Crystal & Symmetry & Theory & Result \\
\hline
NiRhIr2 & I-4m2 & r²SCAN & colour CIELAB (L*) 90; colour CIELAB (a*) -1; colour CIELAB (b*) 1; colour CIELAB (C*) 1 \\
Ag2AuSn & I-4m2, no. 119 & r²SCAN & permittivity at 633 nm (ε1) -13; permittivity at 633 nm (ε2) 19 \\
Sc6Ir5Pt & Cmmm, no. 65 & r²SCAN & plasma frequency 4.44 eV; rms Fermi velocity 5.87 ×10⁵ m/s; resistivity times mean free path 16.2 ×10⁻¹⁶ Ω m²; lowest plasma frequency 3.04 eV; highest plasma frequency 5.05 eV; resistivity times mean free path along best axis 12.7 ×10⁻¹⁶ Ω m² \\
Ag2GaTeSe4 & P1, no. 1 & r²SCAN+rVV10 & volume 25.7 Å³ per atom \\
Rb3ReBr2F6 & C2/m, no. 12 & r²SCAN & nearest neighbours (Re–F) 1.87 Å; nearest neighbours (Rb–F) 2.95 Å; nearest neighbours (Rb–Br) 3.25 Å \\
La2Pd15Ag2 & R-3m & r²SCAN & unscreened plasma energy of free electrons 3.14 eV; lowest plasmon 8.31 eV; plasmonic quality −ε1/ε2 at 633 nm 0.16; sunlight absorbed by an opaque piece 38 %; daylight through a 10 nm film 25 %; width of hyperbolic range 0.00 eV \\
Gd2O2(SO4) & C2/c, no. 15 & r²SCAN & volume 12.2 Å³ per atom \\
Cr4SnS8 & F-43m, no. 216 & r²SCAN & bulk over shear modulus 1.83; longitudinal sound speed 5.25 km/s; transverse sound speed 2.95 km/s; mean sound speed 3.28 km/s; Debye temperature 362 K; minimum lattice thermal conductivity 0.85 W/(m K) \\
Ba2PtIn & Cm, no. 8 & r²SCAN+rVV10 & interband ε2 (0.5 eV) 50; interband ε2 (0.75 eV) 33; interband ε2 (1 eV) 22; interband ε2 (1.25 eV) 23; interband ε2 (1.5 eV) 15; interband ε2 (2 eV) 7.7 \\
lutetium nitride & Fm-3m, no. 225 & r²SCAN & mean Bader basin volume (Lu) 12.1 Å³; mean Bader basin volume (N) 14.5 Å³ \\
Sc6Au2ON & Fm-3m & r²SCAN & shear modulus 75.4 GPa; Young's modulus 189 GPa; Poisson ratio 0.26; density 6.91 g/cm³; hydrostatic bulk modulus 129 GPa; universal anisotropy index 0.01 \\
K2Mo9S11 & R-3c & r²SCAN & nearest neighbours (Mo–S) 2.39 Å; nearest neighbours (K–S) 2.99 Å \\